Calculated properties

Formula, Case, Functional, Remark, Result
"MeNH2 adsorbed on Si(111), with one H on each top Si atom", "coverage 0.87 per nm², intact", ωB97M-V//r2SCAN+rVV10, not checked against measurements, E_ad (negative values indicate attraction to the surface) -0.27 eV
CO2 on the fluorinated (001) surface of monoclinic HfO2 carrying 7.6 bridging F atoms per nm², "adsorbed without dissociation, 0.95/nm²", ωB97M-V//r2SCAN+rVV10, "not checked against measurements; one of several forms of this termination; the surface is metastable, as it has a lower form", E_ad (negative values indicate attraction to the surface) -0.63 eV
"MoO2Cl2 surface species on an MoSi2(112) slab (tetragonal, Si-terminated)", -, RPBE//rev-vdW-DF2, "the same calculation in rev-vdW-DF2 missed its lab check; some starts fell apart, so it may be short-lived", "adsorption energy, with more negative values meaning stronger binding -1.40 eV; reaction energy to form it from solid molybdenum and gaseous HCl, H2O and H2 -2.14 eV"
AlMe2Cl on clean NiAl(110), "adsorbed without dissociation, 1.08/nm²", rev-vdW-DF2, "the same calculation in r2SCAN+rVV10 missed its lab check; counts from the monomer, though the vapour can be largely dimers", E_ad (negative values indicate attraction to the surface) -1.15 eV